r2SCAN+rVV10 + harmonic transition-state theory on rescaled r2SCAN geometries and vibrations run on vanadium aluminum carbide (V2AlC) (space group P6_3/mmc, #194), N_i migration, direction of highest diffusivity, in the (001) plane, exposed to N2 at 1 bar, treated as a dilute solid solution with no compound precipitation (remark: not checked against measurements; one saddle of the network is mostly a move of host atoms, with an assumed prefactor; beyond the dilute limit, so only a formal value) finished: log10 permeability in atoms/(m·s) at 100 °C = 2.3, log10 permeability in atoms/(m·s) at 400 °C = 9.2, log10 permeability in atoms/(m·s) at 800 °C = 12.5
r2SCAN+rVV10 + harmonic transition-state theory on rescaled r2SCAN geometries and vibrations run on Ti2CN (space group I41/amd), F migration by the interstitial mechanism, at rest F takes a site of N and pushes that atom out, in the fastest direction, along [001], under 1 bar each of HF and H2, as if the solution stayed dilute and no compound formed (remark: not checked against measurements; the lowest interstitial has a host atom off its site, which may take a high barrier to reach; in the undisturbed crystal it would dissolve less, bind to vacancies much more strongly and perhaps move faster; reaching this path from the most stable site may cost more) finished: log10 permeability in atoms/(m·s) at 100 °C = -62.8, log10 permeability in atoms/(m·s) at 400 °C = -27.1, log10 permeability in atoms/(m·s) at 800 °C = -10.4
r2SCAN + harmonic transition-state theory run on Os (space group P63/mmc), F migration by the interstitial mechanism, in the fastest direction, along [001], under 1 bar of F2, as if the solution stayed dilute and no compound formed (remark: not checked against measurements; reaching this path from the most stable site may cost more) finished: log10 permeability in atoms/(m·s) at 100 °C = -64.0, log10 permeability in atoms/(m·s) at 400 °C = -27.4, log10 permeability in atoms/(m·s) at 800 °C = -10.3
RPBE + harmonic transition-state theory on rescaled r2SCAN geometries and vibrations run on zirconium boride (ZrB2) (space group P6/mmm, #191), F_i migration, in the (001) plane, along the fastest direction, HF and H2 at 1 bar each, hypothetical dilute solid solution with no compound phases (remark: not checked against measurements) finished: log10 permeability in atoms/(m·s) at 100 °C = -78.1, log10 permeability in atoms/(m·s) at 400 °C = -35.6, log10 permeability in atoms/(m·s) at 800 °C = -15.8
PBEsol + harmonic transition-state theory on rescaled r2SCAN geometries and vibrations run on niobium carbide (NbC) (space group Fm-3m, #225), Cl_i migration, resting configuration: Cl substitutes for C and expels it, in Cl2 gas at 1 bar, ideal dilute solution without compound formation (remark: not checked against measurements; the defect's cell may have distorted, which slightly raises its energy; the small cell strains the interstitial, raising its energy; the small cell strains the saddle, raising its energy; a lower path may have been missed; reaching this path from the most stable site may cost more) finished: log10 permeability in atoms/(m·s) at 100 °C = -127.4, log10 permeability in atoms/(m·s) at 400 °C = -62.8, log10 permeability in atoms/(m·s) at 800 °C = -32.8
r2SCAN+rVV10 + harmonic transition-state theory on rescaled r2SCAN geometries and vibrations run on vanadium silicide (VSi2) (space group P6_222, #180), P_i migration, kick-out path with P replacing lattice Si, fastest axis [001], P2 pressure of 1 bar, dilute limit, compound formation neglected (remark: not checked against measurements; one saddle of the network is mostly a move of host atoms, with an assumed prefactor; a lower path may have been missed) finished: log10 permeability in atoms/(m·s) at 100 °C = -42.3, log10 permeability in atoms/(m·s) at 400 °C = -15.6, log10 permeability in atoms/(m·s) at 800 °C = -3.2
RPBE + harmonic transition-state theory on rescaled r2SCAN geometries and vibrations run on Ag (space group Fm-3m, #225), N_i migration, in 1 bar NH3 + 1 bar H2, dilute limit assumed, compound phases excluded (remark: the same calculation in r2SCAN missed its lab check on diffusivities) finished: log10 permeability in atoms/(m·s) at 100 °C = -37.2, log10 permeability in atoms/(m·s) at 400 °C = -9.9, log10 permeability in atoms/(m·s) at 800 °C = 3.0
r2SCAN + harmonic transition-state theory run on tungsten silicide (WSi2) (space group I4/mmm, #139), C_i migration, in the (001) plane, along the fastest direction, CH4 and H2 at 1 bar each, hypothetical dilute solid solution with no compound phases (remark: not checked against measurements) finished: log10 permeability in atoms/(m·s) at 100 °C = -60.3, log10 permeability in atoms/(m·s) at 400 °C = -21.1, log10 permeability in atoms/(m·s) at 800 °C = -2.6
RPBE + harmonic transition-state theory on rescaled r2SCAN geometries and vibrations run on CoAl (space group Pm-3m), Br migration by the interstitial mechanism, under 1 bar of Br2, as if the solution stayed dilute and no compound formed (remark: not checked against measurements; run without spin, though r2SCAN would give the crystal moments; the small cell strains the interstitial, raising its energy; the small cell strains the saddle, raising its energy) finished: log10 permeability in atoms/(m·s) at 100 °C = -116.9, log10 permeability in atoms/(m·s) at 400 °C = -57.1, log10 permeability in atoms/(m·s) at 800 °C = -29.3
RPBE + harmonic transition-state theory on rescaled r2SCAN geometries and vibrations run on vanadium nitride (VN) (space group P-6m2, #187), F_i migration, F displacing N from its site, fast direction (near-isotropic), F2 at 1 bar, dilute, no compound formed (remark: not checked against measurements; a lower path may have been missed) finished: log10 permeability in atoms/(m·s) at 100 °C = -64.1, log10 permeability in atoms/(m·s) at 400 °C = -27.4, log10 permeability in atoms/(m·s) at 800 °C = -10.4
r2SCAN + harmonic transition-state theory run on tantalum nitride (TaN) (space group P-62m, #189), I_i migration, parallel to [001], the direction of highest diffusivity, in I2 gas at 1 bar, treated as a dilute solid solution with no compound phases, at equilibrium I replaces one N and pushes it off its site (remark: not checked against measurements; the small cell strains the interstitial, raising its energy; the small cell strains the saddle, raising its energy; one saddle of the network is mostly a move of host atoms, with an assumed prefactor; a lower path may have been missed) finished: log10 permeability in atoms/(m·s) at 100 °C = -210.6, log10 permeability in atoms/(m·s) at 400 °C = -109.3, log10 permeability in atoms/(m·s) at 800 °C = -62.3
PBEsol + harmonic transition-state theory on rescaled r2SCAN geometries and vibrations run on molybdenum nitride (MoN) (space group Pnma, #62), O_i migration, parallel to [010], the direction of highest diffusivity, in O2 gas at 1 bar, treated as a dilute solid solution with no compound phases, at equilibrium O replaces one N and pushes it off its site (remark: not checked against measurements; the defect's cell may have distorted, which slightly raises its energy; the lowest interstitial has a host atom off its site, which may take a high barrier to reach; in the undisturbed crystal it would dissolve less, bind to vacancies much more strongly and perhaps move faster; the small cell strains the saddle, raising its energy; one saddle of the network is mostly a move of host atoms, with an assumed prefactor; one hop wasn't confirmed by a DFT saddle, so a barrier may be higher; a lower path may have been missed; reaching this path from the most stable site may cost more) finished: log10 permeability in atoms/(m·s) at 100 °C = -35.4, log10 permeability in atoms/(m·s) at 400 °C = -11.9, log10 permeability in atoms/(m·s) at 800 °C = -1.0
r2SCAN + harmonic transition-state theory run on Mo3Si (space group Pm-3n), N migration by the interstitial mechanism, under 1 bar of N2, as if the solution stayed dilute and no compound formed (remark: not checked against measurements) finished: log10 permeability in atoms/(m·s) at 100 °C = -23.7, log10 permeability in atoms/(m·s) at 400 °C = -5.0, log10 permeability in atoms/(m·s) at 800 °C = 3.7